{"compound": "slab model of the orthorhombic Pca21 Hf₀.₅Zr₀.₅O₂ (111) surface (free-standing, 8 cation layers)", "system": "polar axis: c, ordering: alternate Hf and Zr planes, adsorbates per 45 Å²: 1 OH⁻ on positive face, 1 H⁺ on negative face", "method": "one-shot HSE06 on r²SCAN+rVV10 orbitals and geometries", "remark": "this method missed its lab check; sensitive to the arrangement of H; the k-mesh can miss a band edge", "ionisation energy from the bulk band edge (polarisation's positive face) [eV]": 7.84, "depth of the bulk valence band maximum below the vacuum level of the negative polar face [eV]": 7.04}
{"compound": "a free-standing (001) film of 6 cation layers cut from polar orthorhombic (Pca21) HfO2", "system": "polar axis c, with 1 × (O replaced by N on the positive face and O replaced by F on the negative face) per 26 Å² cell", "method": "one-shot HSE06 on r²SCAN+rVV10 orbitals and geometries", "remark": "not checked against measurements; the k-mesh can miss a band edge", "ionisation potential at the positive polar surface [eV]": 7.64, "ionization potential of the negatively polarized surface [eV]": 7.97, "electron affinity E_vac − E_C on the side with positive bound polarization charge [eV]": 2.84, "electron affinity (EA) on the face with negative polarisation charge [eV]": 3.17, "computed band gap (counting any surface states) [eV]": 4.80}
{"compound": "slab model of the orthorhombic Pca21 ZrO₂ (001) surface (free-standing, 6 cation layers)", "system": "polar axis ∥ c, H₂O coverage of 2 per 27 Å² cell on each face, face signs from as-cut P", "method": "one-shot HSE06 on r²SCAN+rVV10 orbitals and geometries", "remark": "not checked against measurements; the film left that phase as it relaxed, and what it became depends on the search; sensitive to the arrangement of H; the k-mesh can miss a band edge", "ionisation potential at the positive polar surface [eV]": 5.98, "ionization potential of the negatively polarized surface [eV]": 6.32, "electron affinity E_vac − E_C on the side with positive bound polarization charge [eV]": 0.50, "electron affinity (EA) on the face with negative polarisation charge [eV]": 0.84, "computed band gap (counting any surface states) [eV]": 5.48}
{"compound": "I41/amd TiO₂ (anatase) as a freestanding (100) slab 4 cation layers thick", "system": "clean surface", "method": "one-shot HSE06 on r²SCAN+rVV10 orbitals and geometries", "remark": "not checked against measurements; the k-mesh can miss a band edge", "average ionization potential of the two surfaces [eV]": 8.20}